{"formula": "thallium yttrium bromide (TlYBr4)", "sg": "C2/m, No. 12", "xc": "r2SCAN+rVV10", "theoretical monolayer band gap [eV]": 3.11, "theoretical monolayer bandgap with SOC [eV]": 3.06}
{"formula": "Na2TeBr6", "sg": "R-3, No. 148", "xc": "r2SCAN+rVV10", "theoretical monolayer band gap [eV]": 3.07, "theoretical monolayer direct band gap [eV]": 3.11, "theoretical monolayer bandgap with SOC [eV]": 2.72}
{"formula": "cobalt ditelluride", "sg": "P-3m1, No. 164", "xc": "r2SCAN+rVV10", "theoretical monolayer band gap [eV]": 0.00}
{"formula": "scandium(III) selenide", "sg": "R-3m, No. 166", "xc": "DFT-HSE06", "theoretical monolayer band gap [eV]": 2.30}
{"formula": "C4H6CuN8", "sg": "P21/c, No. 14", "xc": "DFT-HSE06", "theoretical monolayer band gap [eV]": 4.07}
{"formula": "ZnPtCl6", "sg": "C2", "xc": "r2SCAN+rVV10", "theoretical monolayer band gap [eV]": 2.56, "theoretical monolayer direct band gap [eV]": 2.57, "theoretical monolayer bandgap with SOC [eV]": 2.47}
{"formula": "indium monosulfide", "sg": "R-3m, No. 166", "xc": "r2SCAN+rVV10", "theoretical monolayer band gap [eV]": 2.22, "theoretical monolayer direct band gap [eV]": 2.30}
{"formula": "GeSbTe3", "sg": "P21/m, No. 11", "xc": "r2SCAN+rVV10", "theoretical monolayer band gap [eV]": 0.00}